First-principles data

r²SCAN gives tetragonal IrPd12Pt3 (P4/mmm) a DOS at E_F of 1.52 per eV per atom. r²SCAN predicts that warwickite-type MgGaO(BO3) has a bulk-to-shear modulus ratio of 2.00, a longitudinal wave speed c_L of 7.99 km/s, a shear wave velocity of 4.38 km/s, an average sound velocity of 4.88 km/s, a Debye temperature (Θ_D) of 689 K and a κ_ph,min of 2.1 W m-1 K-1.